Simulation summary

According to HSE06, interstitial H near the interface of HfO2 on Si(001) (7.9 Å into the Si from interface 2, the lower (001) face of Si against HfO2, bonded to 2 Si at charge +1, bonded to 1 Si at charge -1) (remark: one site in one model) has a H–Si bond length, the shortest bond of the H atom, in charge state +1 of 1.590 angstrom.